First-principles data

At the DFT (r2SCAN) level, the (0 1 0) surface plane of GdO2 (space group C2/m) (3.9-Å-thick slab) shows a largest spin moment on one atom of 6.873 μB. At the r²SCAN+SOC level, a Br dopant on a S site (next to 1 Ga and 2 In) in GaInS2Se (space group Cm) (1 out of 12) (remark: doubtful: it includes the strain energy of another functional's geometry) shows a substitution energy of 1.5 eV. According to DFT (LDA), LaY2Sc3O9 (space group Cm) has a calculated band gap of 3.2 eV. According to TM, AlIn3PAs3 (space group Pmm2) has a calculated band gap of 0.6 eV.